First-principles data

glassy InGaZnO₄, O atom (bonded to 2 In and 2 Zn; 3.44 Å from the defect) at interstitial H (charge -1; as H on metal; nearest metals Zn at 1.6 Å, In at 2.0 Å, Zn at 2.5 Å, Zn at 2.5 Å and Ga at 3.0 Å)
functional: LAK on r²SCAN geometries
remark: such values missed their lab check; a learned potential made the glass; usually not the lowest form at this charge
quadrupole coupling C_Q of ¹⁷O: 2.00 MHz